Computed values

Crystal; Space group; Theory; Result
YTaO4; P21; DFT-PBE; average distance from Y to its 7 nearest neighbors 2.318 Å
yttrium lutetium oxide (Y3LuO6); Cm; DFT-r2SCAN; "average distance from Y to its 7 nearest neighbors 2.365 Å; average distance from Lu to its 7 nearest neighbors 2.346 Å"
yttrium scandium tantalum oxide (YScTa2O8); P1; DFT-PBEsol; average distance from Y to its 7 nearest neighbors 2.311 Å